Calculated properties

Sr-doped polar orthorhombic ZrO2 (Pca2₁) with Sr on 6.25% of cation sites, compensating vacancies on 3.12% of O sites, and the dopants filling adjacent cation planes normal to b in turn, Zr30Sr2O62 supercell, cell shape and volume relaxed to zero stress / r2SCAN+rVV10 (remark: not checked against measurements) / mean optical permittivity 4.92
polar orthorhombic HfO2 (space group 29) with a cation-site Ce fraction of 12.5%, fully relaxed, single Hf28Ce4O64 SQS / DFT (r2SCAN) (remark: not checked against measurements) / mean optical permittivity 5.01